[LDA] CaGa₃Ru₂ in Cmcm, #63, (110) surface, 6.0 Å film: density of electronic states g(E) within roughly 0.2 eV on either side of the Fermi level = 0.702 states/eV per atom
[HSE06] AsCoS in Pmn2₁, #31, (010) surface, 13.6 Å film: density of electronic states g(E) within roughly 0.2 eV on either side of the Fermi level = 0.109 states/eV per atom
[MS1] Mg₅PdRh₄ in P4/mmm, #123: density of electronic states g(E) within roughly 0.2 eV on either side of the Fermi level = 0.401 states/eV per atom
[r2SCAN] ordered InP₀.₂₅As₀.₇₅ in R3̄m, #166, (112̄0) surface, 5.9 Å film: density of electronic states g(E) within roughly 0.2 eV on either side of the Fermi level = 0.685 states/eV per atom
[r2SCAN] CoGe2 in C2/m, (100) surface, 7.2 Å film: density of electronic states g(E) within roughly 0.2 eV on either side of the Fermi level = 0.518 states/eV per atom
[HISS] Co₃Ni₆Pd in P2₁/m, #11, (010) surface, 7.0 Å film: density of electronic states g(E) within roughly 0.2 eV on either side of the Fermi level = 0.170 states/eV per atom, spin polarization ratio near the Fermi energy = 15.36 %, maximum local spin moment = 2.258 μB
[HSE06] β′-Cu₄Ti, (100) surface, 8.7 Å film: density of electronic states g(E) within roughly 0.2 eV on either side of the Fermi level = 0.417 states/eV per atom
[LDA] Mg6MnGa2, (10-10) film, about 14 Å thick (on the ordered crystal's own axes), with In for the outermost Ga: density of electronic states g(E) within roughly 0.2 eV on either side of the Fermi level = 0.613 states/eV per atom, spin polarization ratio near the Fermi energy = -37.16 %, maximum local spin moment = 3.800 μB
[HSE06] Al₄Ge₂LaNi in R3̄m, #166, (101̄0) surface, 3.6 Å film: density of electronic states g(E) within roughly 0.2 eV on either side of the Fermi level = 0.483 states/eV per atom
[optPBE-vdW] La2YSb2 in P4/mbm, (100) surface, 12.5 Å film: density of electronic states g(E) within roughly 0.2 eV on either side of the Fermi level = 1.271 states/eV per atom
[PBEsol] BaPtZn₃ in Cmc2₁, #36: density of electronic states g(E) within roughly 0.2 eV on either side of the Fermi level = 0.559 states/eV per atom, Voigt–Reuss–Hill shear modulus = 14.40 GPa, isotropic Young's modulus in the Voigt–Reuss–Hill (VRH) scheme = 39.86 GPa, polycrystalline Poisson's ratio ν (Hill average) = 0.384, longitudinal acoustic velocity (polycrystalline average) = 3.021 km/s, S-wave velocity of the polycrystalline material = 1.312 km/s
[r2SCAN] Ba2NiCu in R3m: density of electronic states g(E) within roughly 0.2 eV on either side of the Fermi level = 0.976 states/eV per atom, mean Fermi speed = 2.858 10⁵ m/s
[HSE06] Mg2Y3 in P4/mmm, (110) surface, 10.4 Å film: density of electronic states g(E) within roughly 0.2 eV on either side of the Fermi level = 0.920 states/eV per atom
[HSE06] ordered LaHf₀.₅Zr₀.₅Pt in Ibam, #72, (001) surface, 4.7 Å film: density of electronic states g(E) within roughly 0.2 eV on either side of the Fermi level = 0.895 states/eV per atom
[r2SCAN+SOC] CeRuSn in C2/m, #12, (001) surface, 19.2 Å film (remark: doubtful: the average over energy may be far from the value at the Fermi level itself, and can even change the other way): density of electronic states g(E) within roughly 0.2 eV on either side of the Fermi level = 0.975 states/eV per atom
[TM] Ag₅Au in P4/mmm, #123, (110) surface, 4.1 Å film: density of electronic states g(E) within roughly 0.2 eV on either side of the Fermi level = 0.279 states/eV per atom
[HSE06] CrV in Fd3̄m, #227, (111) surface, 13.3 Å film: density of electronic states g(E) within roughly 0.2 eV on either side of the Fermi level = 0.627 states/eV per atom
[r2SCAN] MgNi2Si2, (100) film, about 11 Å thick (on the ordered crystal's own axes), with Sc for the outermost Mg: density of electronic states g(E) within roughly 0.2 eV on either side of the Fermi level = 0.505 states/eV per atom
[PBEsol] CoMgRhSi in F4̄3m, #216, (110) surface, 8.2 Å film: density of electronic states g(E) within roughly 0.2 eV on either side of the Fermi level = 0.639 states/eV per atom
[r2SCAN] C₄Hf₅N in I4/m, #87, (001) surface, 9.2 Å film: density of electronic states g(E) within roughly 0.2 eV on either side of the Fermi level = 0.141 states/eV per atom
[HSE06] MgNi in P6₃/mmc, #194, (101̄0) surface, 4.3 Å film: density of electronic states g(E) within roughly 0.2 eV on either side of the Fermi level = 0.304 states/eV per atom
[optB86b-vdW] HfRhNiZn in I-4m2, (100) surface, 10.1 Å film: density of electronic states g(E) within roughly 0.2 eV on either side of the Fermi level = 0.559 states/eV per atom
[HSE06] Ba2Mg2Ga in C2/c, (010) surface, 11.1 Å film: density of electronic states g(E) within roughly 0.2 eV on either side of the Fermi level = 0.616 states/eV per atom
[HISS] LaPdGe2 in Cmcm, (001) surface, 6.6 Å film: density of electronic states g(E) within roughly 0.2 eV on either side of the Fermi level = 0.598 states/eV per atom
[MS0] Al₃BaZn in I4̄m2, #119, (100) surface, 13.4 Å film (remark: doubtful: the k-mesh, or the interpolation on it, may be too coarse): density of electronic states g(E) within roughly 0.2 eV on either side of the Fermi level = 0.446 states/eV per atom
[LDA] hcp Ba in P63/mmc, (0001) surface, 7.1 Å film: density of electronic states g(E) within roughly 0.2 eV on either side of the Fermi level = 1.916 states/eV per atom
[LDA] C54 Ge₂Ti, (010) surface, 6.4 Å film: density of electronic states g(E) within roughly 0.2 eV on either side of the Fermi level = 0.484 states/eV per atom
[r2SCAN] Au₂Ga₂SnSr in P3̄m1, #164: density of electronic states g(E) within roughly 0.2 eV on either side of the Fermi level = 0.341 states/eV per atom
[PBEsol] CoIr in R3̄m, #166, (0001) surface, 8.3 Å film: density of electronic states g(E) within roughly 0.2 eV on either side of the Fermi level = 1.535 states/eV per atom, spin polarization ratio near the Fermi energy = -34.07 %, maximum local spin moment = 1.816 μB
[HISS] Fe₂Pd₅ in C2/c, #15, (001) surface, 7.0 Å film: density of electronic states g(E) within roughly 0.2 eV on either side of the Fermi level = 0.266 states/eV per atom, spin polarization ratio near the Fermi energy = -2.40 %
[MS0] orthorhombic GePt, (110) surface, 9.4 Å film: density of electronic states g(E) within roughly 0.2 eV on either side of the Fermi level = 0.428 states/eV per atom
[r2SCAN] AgPd₂Sn in Fm3̄m, #225: density of electronic states g(E) within roughly 0.2 eV on either side of the Fermi level = 0.368 states/eV per atom, mean Fermi speed = 9.767 10⁵ m/s